Computed values

Compound  Case  Theory  Remark  Binding energy per atom relative to isolated adatoms (positive = bound) [eV]  E_form per atom (vs. bulk metal) [eV]  Cohesive energy per atom of the adsorbed cluster, including its bonding to the surface, vs. free atoms (positive = bound) [eV]
Nb_3/Ge(100)-p(2×2), clean, asymmetric dimers  lowest-energy isomer identified, without surface reaction  PBEsol  the same calculation in r2SCAN+rVV10 missed its lab check; may include a change of the surface itself; an atom lies within the surface; the program warned about an electronic state; the flat form isn't level  0.18  1.01  6.69
Re_2/Si(100)-p(2×2), clean, asymmetric dimers  lowest-energy isomer located, incl. any surface reaction  r2SCAN+rVV10  this method missed its lab check; an atom lies within the surface; the lowest form lies wholly beneath the top layer; it reacts with the surface, and a lower structure may well be missing  -1.12  1.22  6.74